Relaxed structures from a DFT study of the gas-phase ligand exchange InF3 + Al(N(CH3)2)3 → In(N(CH3)2)F2 + Al(N(CH3)2)2F

They can include metastable forms and fragments. Learned potentials proposed many of the starting structures.

The products' complex (1 Al, 6 C, 3 F, 18 H, 1 In and 3 N atoms, singlet), relaxed in ωB97X-D3(BJ):
32
pbc="F F F"
In -2.23 -0.112 0.266
F 1.633 0.139 1.804
F -3.596 -0.145 1.659
F -2.777 -0.194 -1.613
Al 0.676 0.048 0.432
C -0.399 -2.542 -0.316
H 0.577 -3.036 -0.172
H -0.444 -2.166 -1.345
H -1.193 -3.297 -0.187
N -0.567 -1.438 0.644
C -0.603 -1.955 2.027
H -0.734 -1.132 2.744
H -1.435 -2.664 2.163
H 0.343 -2.465 2.273
C -0.814 1.987 1.918
H -1.718 2.61 2.017
H -0.859 1.196 2.679
H 0.071 2.608 2.133
N -0.719 1.402 0.565
C -0.665 2.465 -0.454
H 0.254 3.065 -0.34
H -1.533 3.139 -0.363
H -0.668 2.031 -1.461
C 2.957 0.121 -1.258
H 3.281 1.016 -1.827
H 3.374 -0.764 -1.781
H 3.426 0.171 -0.263
N 1.514 0.049 -1.14
C 0.853 -0.02 -2.425
H -0.244 -0.074 -2.318
H 1.073 0.867 -3.054
H 1.165 -0.911 -3.008
